First-principles data

When V2Pd3Au3 in Fmmm is calculated with PBEsol+DMFT, the largest persistent d-electron local moment in the paramagnet is 2.856 μ_B and the largest instantaneous d-shell magnetic moment is 3.109 μ_B.